Simulation summary

a free-standing (110) film of 8 cation layers cut from polar orthorhombic (Pca21) ZrO2 (polar axis c, in-plane lattice relaxed, with areas as cut, bare) was studied in r2SCAN+rVV10 (remark: not checked against measurements), where its ⟨q$_{Bader}$⟩ of cations in cation layer 1 (surface layer = 1, average of both faces) equals 2.59 e, its ⟨q$_{Bader}$⟩ of cations in cation layer 2 (surface layer = 1, average of both faces) equals 2.67 e, its ⟨q$_{Bader}$⟩ of cations in cation layer 3 (surface layer = 1, average of both faces) equals 2.68 e and its ⟨q$_{Bader}$⟩ of cations in cation layer 4 (surface layer = 1, average of both faces) equals 2.68 e. an unsupported 6-cation-layer Hf$_{0.5}$Zr$_{0.5}$O$_{2}$ (001) slab cleaved from the monoclinic P21/c phase (Hf and Zr in alternate planes, with 2 HCl taken up on each face per 27 Å² cell) was studied in r2SCAN+rVV10 (remark: not checked against measurements; sensitive to the arrangement of H), where its cation Bader charge averaged over cation layer 1 (layer 1 at the face with the higher vacuum level) equals 2.63 e, its cation Bader charge averaged over cation layer 2 (layer 1 at the face with the higher vacuum level) equals 2.66 e, its cation Bader charge averaged over cation layer 3 (layer 1 at the face with the higher vacuum level) equals 2.66 e, its cation Bader charge averaged over cation layer 4 (layer 1 at the face with the higher vacuum level) equals 2.66 e, its cation Bader charge averaged over cation layer 5 (layer 1 at the face with the higher vacuum level) equals 2.66 e and its cation Bader charge averaged over cation layer 6 (layer 1 at the face with the higher vacuum level) equals 2.64 e. Within r2SCAN+rVV10, a free-standing (101) slab of tetragonal (P42/nmc) HfO$_{2}$ with 5 cation layers (indexed on a 3.6 × 3.6 × 5.2 Å cell, with 1 H2O taken up on each face per 45 Å² cell) (remark: not checked against measurements) is found to have a ⟨q$_{Bader}$⟩ of cations in cation layer 1 (surface layer = 1, average of both faces) of 2.66 e, a ⟨q$_{Bader}$⟩ of cations in cation layer 2 (surface layer = 1, average of both faces) of 2.68 e and a ⟨q$_{Bader}$⟩ of cations in cation layer 3 (surface layer = 1, average of both faces) of 2.68 e. a free-standing (101) film of 2 cation layers cut from rutile (P42/mnm) GeO2 (bare) was studied in r2SCAN+rVV10 (remark: not checked against measurements; the film left that phase as it relaxed, and what it became depends on the search), where its ⟨q$_{Bader}$⟩ of cations in cation layer 1 (surface layer = 1, average of both faces) equals 2.48 e. an isolated slab of 4 cation layers cleaved from bulk rutile TiO$_{2}$ (P42/mnm) along the (110) plane (in-plane lattice relaxed, with areas as cut, bare) was studied in r2SCAN+rVV10 (remark: not checked against measurements), where its ⟨q$_{Bader}$⟩ of cations in cation layer 1 (surface layer = 1, average of both faces) equals 2.31 e and its ⟨q$_{Bader}$⟩ of cations in cation layer 2 (surface layer = 1, average of both faces) equals 2.34 e. Within r2SCAN+rVV10, a (0001) slab in vacuum with 2 cation layers cleaved from bulk wurtzite ZnO (space group P6_3mc) (bare, faces named by its polarization as cut) (remark: not checked against measurements; the film left that phase as it relaxed, and what it became depends on the search) is found to have an average Bader charge on the cations of cation plane 1, counting from the surface with positive polarization charge of 1.27 e and an average Bader charge on the cations of cation plane 2, counting from the surface with positive polarization charge of 1.27 e. a free-standing (100) film of 6 cation layers cut from β (C2/m) Ga2O3 (indexed on a 12.2 × 3.0 × 5.8 Å cell, 2×1 cell, with 4 H2O taken up on each face per 35 Å² cell) was studied in r2SCAN+rVV10 (remark: not checked against measurements), where its ⟨q$_{Bader}$⟩ of cations in cation layer 1 (surface layer = 1, average of both faces) equals 1.95 e, its ⟨q$_{Bader}$⟩ of cations in cation layer 2 (surface layer = 1, average of both faces) equals 1.95 e and its ⟨q$_{Bader}$⟩ of cations in cation layer 3 (surface layer = 1, average of both faces) equals 1.96 e.